Q: What does r²SCAN+rVV10 give for Co1 Cu2 Se3 (space group C2/m, #12)?
A: The enthalpy of formation is -0.14 eV atom⁻¹.

Q: What does DFT-r2SCAN give for O6 Tb1 V1 Zr1 (space group P-1, #2)?
A: The enthalpy of formation is -3.40 eV atom⁻¹.

Q: What does DFT-r2SCAN give for Mn2AlO5(OH) (space group Pmn21)?
A: The enthalpy of formation is -2.19 eV atom⁻¹.

Task: estimate the r²SCAN+rVV10 result for Co2 Fe1 Se3 (space group P2_1/m, #11).
Answer: enthalpy of formation -0.29 eV atom⁻¹